MgSr2Ba [C2/m], neutral Sr on the Ba site, 32-atom cell, from the pure elements; HSE (remark: doubtful: it includes the strain energy of another functional's geometry); energy of formation 0.10 eV
AlGaIn2As4 [R3m], neutral missing As atom (next to 3 Al and 1 Ga), 32-atom cell, from the pure elements; r²SCAN; energy of formation 4.10 eV
MoNbS2Se2 [P-1], neutral Mo on the Se site (next to 2 Mo and 1 Nb), 24-atom cell, from the pure elements; optB88-vdW (remark: doubtful: it includes the strain energy of another functional's geometry); energy of formation 3.52 eV
BiCdSb [P1], neutral missing Cd atom (site 2 of 2), 36-atom cell, from the pure elements; r2SCAN-L (remark: doubtful: it includes the strain energy of another functional's geometry); energy of formation 0.18 eV
VPt6Pd [P4/mmm], neutral O interstitial, 32-atom cell, from the pure elements; HSE (remark: doubtful: it includes the strain energy of another functional's geometry); energy of formation 3.37 eV
AlMg6O8 [Fm-3m], neutral missing O atom (6-fold site), 60-atom cell, from the pure elements; MACE-MPA-0 (machine-learned potential); energy of formation 1.42 eV
NbZr2Hf2S10 [P-3m1], neutral S on the Hf site, 45-atom cell, from the pure elements; PET-MAD-S 1.6 (machine-learned potential) (remark: doubtful: it includes the strain energy of another functional's geometry); energy of formation 7.31 eV
Sn3Ru2Ti3 [P-62m], neutral Sn on the Ru site, 24-atom cell, from the pure elements; r²SCAN; energy of formation 1.80 eV
Cd4SSeTe2 [P-4m2], neutral missing Se atom, 32-atom cell, from the pure elements; r²SCAN; energy of formation 2.89 eV
Al4AuSc5 [P4/mmm], neutral missing Sc atom (site 3 of 3), 40-atom cell, from the pure elements; r²SCAN; energy of formation 1.41 eV
Mg8Au3Bi2 [Cmmm], neutral Mg vacancy (11-fold site), 26-atom cell, from the pure elements; mBEEF (remark: doubtful: it includes the strain energy of another functional's geometry); energy of formation 1.40 eV
SnClBr [Pnma], neutral Cl self-interstitial, 24-atom cell, from the pure elements; rVV10; energy of formation 0.60 eV
ordered Cd0.75Zn0.25S [R3m], neutral missing Cd atom (site 1 of 3), 32-atom cell, from the pure elements; DFT-LDA (remark: doubtful: it includes the strain energy of another functional's geometry); energy of formation 4.09 eV
ZnRh2Hf [Fm-3m], neutral H interstitial defect, 32-atom cell, from the pure elements; GGA-PBEsol; energy of formation 0.48 eV
In8AgCa2 [P4/mmm], neutral In self-interstitial, 44-atom cell, from the pure elements; vdW-DF3-opt1 (remark: doubtful: it includes the strain energy of another functional's geometry); energy of formation 0.31 eV
V2Zr5C2N5 [P1], neutral missing N atom (site 5 of 5), 28-atom cell, from the pure elements; GGA-PBEsol (remark: doubtful: the cells may differ in a second way, such as a distortion that only some of them made, so their differences needn't come from the stated change); energy of formation 3.56 eV
SnSi7C2Ge6 [Imm2], neutral Sn-on-Si antisite (next to 4 Ge), 32-atom cell, from the pure elements; BEEF-vdW (remark: doubtful: it includes the strain energy of another functional's geometry); energy of formation 1.51 eV
LuYLa4O9 [Cm], neutral missing La atom (site 3 of 4), 30-atom cell, from the pure elements; HSE; energy of formation 13.20 eV
SnInY4C2 [P-6m2], neutral In self-interstitial, 32-atom cell, from the pure elements; DFT-LDA (remark: doubtful: it includes the strain energy of another functional's geometry); energy of formation -1.39 eV
K2N2O5 [P1], neutral O vacancy (site 5 of 5), 54-atom cell, from the pure elements; GGA-PBEsol; energy of formation 2.98 eV
MoTaS4 [P-6m2], neutral Ta on the Mo site, 24-atom cell, from the pure elements; rev-vdW-DF2; energy of formation -0.54 eV
In2AgMg9 [P4/mmm], neutral Ag on the In site, 48-atom cell, from the pure elements; HSE (remark: doubtful: it includes the strain energy of another functional's geometry); energy of formation 0.11 eV
FePtPdNi5 [P4/mmm], neutral Fe-on-Pt antisite, 32-atom cell, from the pure elements; GGA-PBEsol; energy of formation -0.09 eV
SnPd4 [Fdd2], neutral missing Pd atom (13-fold site), 30-atom cell, Pd-rich; GGA-PBEsol; energy of formation 1.07 eV